Calculated properties

An O atom (bonded to 2 In and 1 Ga; 2.99 Å from the defect) at interstitial H (charge +1; as a hydroxyl; nearest metals Zn at 2.5 Å, Zn at 2.7 Å, Ga at 2.8 Å, In at 2.8 Å and In at 2.9 Å) in a-In–Ga–Zn–O with cation ratio In:Ga:Zn = 2:2:1 was studied in r2SCAN meta-GGA (remark: not checked against measurements; a learned potential made the glass; without the cell's charged background, about 0.2 eV higher per unit of positive charge; with the core hole its sign may differ), where its initial-state ΔBE(O 1s) vs. the O mean in the defect-free film equals 0.38 eV and its initial-state chemical shift of the O 1s XPS binding energy from the same atom's defect-free value equals 0.10 eV.
The reaction SiH4(g) → SiH3* + H* (dissociative adsorption) at the two atoms of one dimer (bare Si and bare Si) on clean Si(001)-(2×1) with a single substitutional Sb in the top layer, at the nearest equivalent site not directly bonded to the reaction site (2.36 nm² surface cell) was studied in transition-state theory on HSE06-D3(BJ)//r²SCAN+rVV10 (remark: r2SCAN+rVV10 missed its lab check on barriers), where its base-10 logarithm of the per-site rate (s⁻¹, per free site) of barrier crossing from the gas at 1 Torr and 400 °C equals 4.1, its base-10 logarithm of the per-site rate (s⁻¹, per free site) of barrier crossing from the gas at 1 Torr and 600 °C equals 3.9, its base-10 logarithm of the per-site rate (s⁻¹, per free site) of barrier crossing from the gas at 1 Torr and 800 °C equals 3.7, its base-10 logarithm of the per-site rate (s⁻¹, per free site) of barrier crossing from the gas at 1 Torr and 1000 °C equals 3.7, its log10(k/s⁻¹) from the adsorbed state at 400 °C equals 10.2 and its log10(k/s⁻¹) from the adsorbed state at 600 °C equals 10.6.
Tc on Ga's site in InGaZnO4 (P2/m) (Ga and Zn ordered in rows, charge +2, spin 1, about Cs symmetry, nucleus: O with 1 Tc at 1.94 Å and 3 In at 2.25 to 2.31 Å, 1.94 Å from the atom with the most spin) was studied in PBEsol on HSE06 geometries, where its a_iso(¹⁷O) equals -0.52 MHz, its axial component of the ¹⁷O hyperfine tensor, (A∥ − A_iso)/2 equals 4.29 MHz, its nuclear quadrupole coupling constant of ¹⁷O equals -2.05 MHz and its spin density integrated over the atom's Voronoi cell equals 0.117 electrons.
Chromium at the aluminum position in In3AlAs4 (P-43m) (alloy with ordered site occupancies) was studied in DD-RSH-CAM (remark: this method missed its lab check on levels), where its full width at half maximum of the emission band at 300 K for electron capture at charge 0 equals 0.24 eV.
Within HSE06 hybrid DFT, polar orthorhombic (space group No. 29) HfO2 co-substituted with La (6.25% of cation sites) and Y (6.25% of cation sites) plus compensating O-site vacancies (3.12% of O sites) (zero stress, single Hf28La2Y2O62 SQS, single domain, axis 1 ∥ long axis, axis 3 ∥ P (fluorite reference)) (remark: not checked against measurements) is found to have an elastic constant C11 of 341 GPa, an elastic constant C22 of 388 GPa, an elastic constant C33 of 389 GPa, an elastic constant C23 of 132 GPa, an elastic constant C13 of 108 GPa and an elastic constant C12 of 138 GPa.
The reaction Mg* + 2 Htfac(g) → Mg vacancy holding 2 H + Mg(tfac)2(g) (tfac = trifluoroacetylacetonate) at a top Mg atom (originally bonded to 5 O) on bare MgO(100) (1.41 nm² cell) was studied in rev-vdW-DF2//r²SCAN+rVV10 (remark: r2SCAN+rVV10 missed its lab check on which materials etch), where its overall reaction energy per atom removed equals -0.13 eV.
Within r²SCAN on r²SCAN+rVV10 geometries, a Mg atom (bonded to 6 C, and to 2 O of the surface) of intact adsorbed MgCp2 on Mo(110), with half a layer of O in threefold hollows (2×1) (coverage 0.89 per nm²) (remark: partly dissociated, with a bond stretched by over 18%) is found to have a Bader effective charge of magnesium in the ground state of 1.67 e, a Bader charge of Mg with the core hole (hole charge included) of 2.12 e and a Bader electron gain ΔN of the adsorbate in response to core ionization (overestimates the transferred charge) of 0.53.
near-interface V_O, amorphous SiO2 on 1L MoS2 (2.5 Å into the amorphous SiO2 from interface 1, total charge 0, reaction: Si-Si + H2O → Si-OH + H-Si) was studied in RPBE + transition-state theory with a kT/h prefactor (remark: one path at one site in one model; not checked against measurements), where its log10 of the backward rate constant in s⁻¹, including ZPE correction, at 125 °C equals -25.1 and its log10 of the backward rate constant in s⁻¹, including ZPE correction, at 400 °C equals -9.3.
Phosphorus at the boron position in cubic boron nitride (charge state +2) was studied in HSE06 hybrid DFT, where its radial distance R of the 4 nearest N atoms from P equals 1.62 Å and its longitudinal force constant Φ_L(P–N) for the 4 N atoms nearest to P equals 25.5 eV/Å².
the reaction Ru(CO)4(g) + 3 [AlH(CH3)2]2(g) → RuAl6(s) + 4 CO(g) + 3 H2(g) + 12 CH3(g) was studied in optB88-vdW//rev-vdW-DF2 (remark: this method missed its lab check, putting depositions too far uphill), where its ΔE_elec of reaction equals 23.60 eV, its Gibbs free energy of reaction at 200 °C and 1 bar partial pressure of each gas equals 12.64 eV, its Gibbs free energy of reaction at 300 °C and 1 bar partial pressure of each gas equals 10.65 eV and its Gibbs free energy of reaction at 400 °C and 1 bar partial pressure of each gas equals 8.69 eV.
The etch step (*O)3Si(CH3) + HF(g) + HF(g) → (*O)2SiF(CH3) + *OH + HF(g) (HF breaking the Si-O back bond, with a second HF as the proton's relay) on amorphous SiO2 with 4.1 × 10¹⁴ Si-CH3 groups/cm² (initial d(Si-O) = 1.61, 1.64, 1.66 Å and d(Si-C) = 1.84 Å at the reacting Si, 1.66 Å bond broken, cell area 1.45 nm²) was studied in HSE06-D3(BJ)//r²SCAN+rVV10 with a CCSD(T) cluster correction (remark: not checked against measurements; may include the release of crowding strain; one patch of a glass that a learned potential made; one site of one small amorphous model), where its ΔE (separated reactants → separated products) equals -1.56 eV and its energy of reaction from infinitely separated reactants to surface-bound products prior to desorption equals -1.86 eV.
Within scalar-relativistic Hartree-Fock, an isolated neutral Rb–Zr atom pair (zero of energy at infinitely separated atoms, lowest electronic state obtained) (remark: not checked against measurements) is found to have a potential energy of interaction with the atoms 2.2 Å apart of 3.721 eV, a potential energy of interaction with the atoms 2.4 Å apart of 2.189 eV, a potential energy of interaction with the atoms 2.6 Å apart of 1.349 eV, a potential energy of interaction with the atoms 2.8 Å apart of 0.838 eV and a potential energy of interaction with the atoms 3 Å apart of 0.512 eV.